r²SCAN on HSE06 geometries predicts that a nearest-neighbor V$_{N}$–H$_{i}$ pair in sinoite (Si$_{2}$N$_{2}$O) (q = +1, S = 1/2, approximately C1 symmetry) (remark: this charge is never the stable one) has a total spin population on the H atoms of 0.20 electrons, a total spin population on the N atoms of 0.20 electrons, a total spin population on the O atoms of 0.08 electrons and a total spin population on the Si atoms of 0.52 electrons.

HSE predicts that a nearest-neighbor H$_{i}$–H$_{i}$ pair in orthorhombic HfO$_{2}$ (space group Pca2$_{1}$) (q = +1, S = 1/2, approximately C1 symmetry) (remark: this charge is never the stable one; the electron may be partly the host's own) has a total spin population on the H atoms of 0.28 electrons, a total spin population on the Hf atoms of 0.40 electrons and a total spin population on the O atoms of 0.32 electrons.

HSE gives interstitial H in α-quartz SiO2 (space group P3221) (charge 0, spin 1/2, about C2 symmetry) (remark: this charge is never the stable one) a total spin population on the H atoms of 0.83 electrons, a total spin population on the O atoms of 0.17 electrons and a total spin population on the Si atoms of 0.00 electrons.